CeFe2Ge2 (I4/mmm): calculated and measured properties

### Lattice constant a
| source | value | notes |
|---|---|---|
| PBEsol | 4.036 Å | calculated |
| expt. | 4.07 Å | CeAl2Ga2 type |

### Band gap
| source | value | notes |
|---|---|---|
| PBEsol | 0.00 eV | calculated |
| LDA | 0.00 eV | calculated |
| r²SCAN | 0.00 eV | calculated |
| SCAN+rVV10 | 0.00 eV | calculated |
| HSE06 | 0.00 eV | calculated |
| expt. | 0 eV | ThCr2Si2 type, a metal, no gap |